{"compound": "AlSiO3", "space_group": "P-31m", "method": "r2SCAN", "mass per unit volume [g/cm³]": 3.19, "energy relative to competing phases [meV per atom]": 82, "atomization energy per atom [eV atom⁻¹]": 6.29}